Calculated properties

Zr5Hg in P4/mmm, No. 123 was studied in HISS (remark: without LO-TO splitting), where its highest phonon wavenumber at q = 0 (without LO–TO splitting) equals 196 cm^-1. FrAgS in Cmcm, No. 63 was studied in r²SCAN (remark: without LO-TO splitting), where its highest phonon wavenumber at q = 0 (without LO–TO splitting) equals 346 cm^-1. Lu3RhNi2 in P4/mmm, No. 123 (on the lattice of Sc3RhNi2) was studied in GGA-PBEsol (remark: without LO-TO splitting), where its highest phonon wavenumber at q = 0 (without LO–TO splitting) equals 187 cm^-1. Within MACE-MPA-0 (machine-learned potential), TaNbCN in P63mc (remark: without LO-TO splitting) is found to have a highest phonon wavenumber at q = 0 (without LO–TO splitting) of 542 cm^-1.